First-principles data

N(CH3)3/Al3Sc(111) with mixed Al/Sc termination / optB88-vdW//rev-vdW-DF2 (remark: the same calculation in rev-vdW-DF2 missed its lab check) / binding energy to the surface (negative if bound): -1.09 eV / formation energy (gas-phase references: CH4, NH3, H2): 1.52 eV
SiO2 (amorphous, 4.1 surface OH per nm²), C atom (in a molecule with no bond to the surface; bonded to 3 H and Ga; C-Ga 1.98 Å; one of 2 alike) of intact adsorbed GaMe3, adsorbed at an areal density of 0.69/nm² / PBEsol ΔSCF on r2SCAN+rVV10 geometries (remark: not checked against measurements; one small patch, and a learned potential made the glass; the surface is metastable, as it has a lower form) / ΔBE(C 1s) vs. C bonded to 3 H and Ga in GaMe3(g): -0.51 eV
a-InGaZnO4 (cooling rate 270 K/ps), O atom (bonded to 1 In, 1 Ga and 1 Zn at 1.79 to 2.07 Å), defect-free quenched configuration #1 / r2SCAN with semicore states (remark: such values missed their lab check; a learned potential made the glass) / ¹⁷O QCC (C_Q): 4.95 MHz
a-InGaZnO (In:Ga:Zn = 4:2:3), O atom (bonded to 1 Ga and 2 Zn; 2.92 Å from the defect) at interstitial H (charge -1; as a hydroxyl; nearest metals Zn at 2.5 Å, Zn at 2.5 Å, In at 2.6 Å, In at 2.9 Å and In at 3.0 Å) / DFT (r2SCAN) (remark: not checked against measurements; a learned potential made the glass; it may ionize in a larger cell; metals trap two of the electrons, and in HSE06 such forms are almost never as stable as charge +1; without the cell's charged background, about 0.2 eV higher per unit of positive charge; with the core hole its sign may differ) / O 1s BE shift (initial state only) vs. mean O BE of the defect-free film: -0.19 eV / defect-induced initial-state shift in the O 1s binding energy of the same atom: 0.19 eV
(111)-oriented silicon passivated with one hydrogen atom on each topmost atom, ordered monolayer of the alkene C14H12 (Si-H* + R-CH=CH2 → Si-CH2CH2R*, R = biphenyl-4-yl) / optB88-vdW on rev-vdW-DF2 geometries (remark: this kind of calculation missed its lab check) / surface density that minimises the energy per adsorbed molecule (3.13, 3.91 and 5.21 compared): 3.91 molecules/nm²
bare (111)-oriented Cu2O surface, ordered monolayer of the phosphonic acid C4H11O3P (R-PO(OH)2 → RPO3H* + H*, R = butyl, H* on a surface anion) / BEEF-vdW on rev-vdW-DF2 geometries (remark: this kind of calculation missed its lab check; a non-stoichiometric surface may be more stable; at one density or more, not every molecule is bonded to the surface; at one density or more, protons moved, so the layer isn't quite the equation's product; at one density or more, includes a rearrangement of the surface) / energetically most favourable coverage on a per-molecule basis, of 3.23 and 4.84: 3.23 molecules/nm²
Mo3Al [Pm-3n], Cl trapped at a vacancy of Mo, Cl next to 3 Al and 6 Mo, including the vacancy's formation, Cl taken from Cl2 gas, removed Mo referred to the pure element / r2SCAN+rVV10 on rescaled r2SCAN geometries (remark: not checked against measurements) / dissolution energy neglecting zero-point vibrations: 3.73 eV / ZPE-corrected solution energy (ZPE from r2SCAN): 3.75 eV
gas-phase reaction GeCl3(NHtBu) → GeCl3 + NHtBu / ωB97M-V//PBE0-D3(BJ) (remark: not checked against measurements) / bond dissociation enthalpy, ΔH_298: 328.3 kJ/mol / ΔG (298 K, 1 bar): 270 kJ/mol / ΔG (500 K, 1 bar): 229 kJ/mol / ΔG (700 K, 1 bar): 187 kJ/mol